Calculated properties

We ran r2SCAN on BaYBS4 (space group P2_1/m) and found that its effective mass of electrons along the crystallographic b axis is 0.60 m_0, its effective electron mass at 15° to the c direction is 0.66 m_0 and its conduction-band effective mass 15° off the bc-plane normal is 2.0 m_0.

When YFeO3 (space group R-3c) is calculated with r2SCAN+U, the electron effective mass in the ab plane is 22 m_0 and the effective electron mass in the c direction is 21 m_0.

When Zn3B7O13F (space group R3c) is calculated with r2SCAN, the electron effective mass in the ab plane is 0.65 m_0 and the effective electron mass in the c direction is 0.77 m_0.

When Cu2SiS3 (space group Cmc2_1) is calculated with r2SCAN, the effective electron mass in the c direction is 0.55 m_0, the effective electron mass in the a direction is 0.64 m_0 and the effective mass of electrons along the crystallographic b axis is 0.76 m_0.

When Mn3O4F2 (space group P2_1/c) is calculated with r2SCAN+U, the electron effective mass at 11° from [101] is 0.89 m_0, the effective mass of electrons along the crystallographic b axis is 3.9 m_0 and the electron effective mass at 10° from [10−1] is 4.5 m_0.

When KBa2Ni2F9 (space group R3m) is calculated with r2SCAN+U, the electron effective mass in the ab plane is 6.5 m_0.

We ran r2SCAN on indium beta-alumina (InAl11O17) and found that its electron effective mass in the ab plane is 1.1 m_0 and its effective electron mass in the c direction is 28 m_0.

We ran r2SCAN+rVV10 on C20H14Br2 (space group P2_1/c) and found that its effective electron mass in the a direction is 2.8 m_0 and its effective mass of electrons along the crystallographic b axis is 18 m_0.

When andrémeyerite (BaFe2Si2O7) is calculated with r2SCAN+U, the conduction-band effective mass 4° off the bc-plane normal is 0.46 m_0 and the effective mass of electrons in the plane perpendicular to that direction is 0.52 m_0.

When KBeCrO3 (space group P21/m) is calculated with r2SCAN+U, the effective mass of electrons along the crystallographic b axis is 3.9 m_0 and the electron effective mass along [101] is 7.3 m_0.

We ran r2SCAN on CaNF (space group C2/m) and found that its effective mass of electrons along the crystallographic b axis is 1.3 m_0 and its effective electron mass in the a direction is 1.4 m_0.

When Mn3SnO8 (space group P6_3mc) is calculated with r2SCAN+U, the electron effective mass in the ab plane is 1.4 m_0 and the effective electron mass in the c direction is 1.4 m_0.